We ran transition-state theory on rev-vdW-DF2//r²SCAN+rVV10 on H2 adsorbed on a full inhibitor layer of C6H6 (bound by C6H6 → C6H5* + ½ H2; 2.7 per nm²) on clean W(110) (cell footprint 1.48 nm², gas pressure set to 10 Pa) (remark: r2SCAN+rVV10 missed its lab check on layers' densities and losses) and found that its log10 of the equilibrium fractional coverage by the intact molecule, ignoring reactions (250 °C) is -7.9.
When trichloro(cyclopentadienyl)hafnium adsorbed on a full inhibitor layer of butanethiol (bound by BuSH + OH* → C4H9S* + H2O; 3.3 per nm²), less one molecule per cell, on non-crystalline HfO$_2$ with 6.7 surface OH groups per square nanometer (cell footprint 1.19 nm², gas pressure set to 10 Pa) is calculated with transition-state theory on HSE06-D3(BJ)//r²SCAN+rVV10 (remark: not checked against measurements; one patch of a glass that a learned potential made; with estimated vibrations), the log10 of the equilibrium fractional coverage by the intact molecule, ignoring reactions (250 °C) is 0.0.
We ran transition-state theory on optB88-vdW//r²SCAN+rVV10 on (1,3-cyclohexadiene)(methylcyclopentadienyl)iridium adsorbed on a full inhibitor layer of (dimethylamino)trimethylsilane (bound by SiMe3(NMe2) + H* → SiC3H9* + C2H7N; 2.8 per nm²), less one molecule per cell, on non-crystalline SiO$_2$ with 4.1 surface OH groups per square nanometer (cell footprint 1.45 nm², gas pressure set to 10 Pa) (remark: not checked against measurements; one patch of a glass that a learned potential made; the slab has a lower form; with estimated vibrations) and found that its log10 of the equilibrium fractional coverage by the intact molecule, ignoring reactions (250 °C) is -6.3.
When bis(ethylcyclopentadienyl)ruthenium adsorbed on a full inhibitor layer of (dimethylamino)dimethyl(3,3,3-trifluoropropyl)silane (bound by SiMe2(C2H4CF3)(NMe2) → SiC7H15NF3* + ½ H2; 1.9 per nm²), less one molecule per cell, on bare Ru(0001) (1.57 nm² cell, gas at 10 Pa) is calculated with transition-state theory on r²SCAN+rVV10 (remark: not checked against measurements; with estimated vibrations), the log10 of the equilibrium fractional coverage by the intact molecule, ignoring reactions (250 °C) is 0.0.
We ran transition-state theory on r²SCAN+rVV10 on bis(acetylacetonato)dicarbonylruthenium adsorbed on a full inhibitor layer of bis(dimethylamino)dimethylsilane (bound by SiMe2(NMe2)2 → SiC4H12N* + C2H6N*; 1.1 per nm²), less one molecule per cell, on bare TiN(100) surface (cell footprint 1.78 nm², gas pressure set to 10 Pa) (remark: not checked against measurements; with estimated vibrations) and found that its log10 of the equilibrium fractional coverage by the intact molecule, ignoring reactions (250 °C) is 0.0.
We ran transition-state theory on rev-vdW-DF2//r²SCAN+rVV10 on bis(ethylcyclopentadienyl)ruthenium adsorbed on a full inhibitor layer of butanoic acid (bound by nPrCOOH → C4H7O2* + ½ H2; 6.1 per nm²), less one molecule per cell, on clean Cu(111) (cell footprint 1.48 nm², gas pressure set to 10 Pa) (remark: not checked against measurements; the inhibitors move aside, over an unknown barrier; with estimated vibrations) and found that its log10 of the equilibrium fractional coverage by the intact molecule, ignoring reactions (250 °C) is -10.7.